Simulation summary

a regular Hf atom (as a self-trapping site) near the interface of La-doped HfO2/SiO2 on Si(001) (amorphous HfO2 side of the first SiO2/HfO2 boundary, interface 2, depth 3.9 Å, site coordinated to 5 O) was studied in HISS (remark: one site in one model; shallow levels aren't counted), where its stable charge state throughout the Si band gap equals 0.00 e.
O_i in the interfacial region of Si4O5N2 on Si(001) (2.3 Å into the Si from interface 1, bonded to 2 Si at charge 0) was studied in DFT (r2SCAN) (remark: one site in one model; shallow levels aren't counted), where its stable charge state throughout the Si band gap equals 0.00 e.
A Si dangling bond (backed by three Si, a centre of the Pb family) with added F near the interface of Si2N2O on Si(001) (0.9 Å into the Si from interface 1) was studied in hybrid DFT (HSE06) (remark: one site in one model; shallow levels aren't counted; a lower structure may be missing), where its stable charge state throughout the Si band gap equals 0.00 e.
Within hybrid DFT (HSE06), an O vacancy with added NH near the interface of SiO2 on Si(001) (model 2) (5.2 Å into the a-SiO2 from interface 1) (remark: one site in one model; shallow levels aren't counted) is found to have a stable charge state throughout the Si band gap of 0.00 e.